1. gaseous BFBr, name: bromofluoroboron: ωB97M-V//ωB97X-D3(BJ) B 2s weight in the hole orbital created by vertical ionization 34 %, B 2p weight in the hole orbital created by vertical ionization 28 %, Br 4p weight in the hole orbital created by vertical ionization 22 %, F 2p weight in the hole orbital created by vertical ionization 7 %, portion of the vertically ionised orbital falling outside the shells occupied in the free atoms 9 %, rms radius of the hole orbital for vertical ionization 1.6 Å